We ran VASP (PBE) on a 0.5-µm-thick (GeSi)(Si) layer doped at 2 × 10¹⁵ cm⁻³ and found that its breakdown voltage is 14.0 V, its electrons' ionisation threshold is 2.02 eV and its electrons' drift velocity at breakdown is 0.912 10⁷ cm/s.

When a (0001) slab of Li-Ac-Rh compound Li2Ac3Rh7 (R3m, no. 160) (alternate slab termination) is calculated with r2SCAN, the surface energy is 0.91 J/m².

When the (211) surface of LiPaRh2 (Fm-3m) is calculated with r2SCAN, the work function is 3.32 eV.

When H at an interstitial site in Na2Ge4O9 (C2, no. 5) is calculated with the study of a defect (r²SCAN, against HSE06's band edges), the defect's formation energy in mid-gap, under the growth that favours it is -0.07 eV.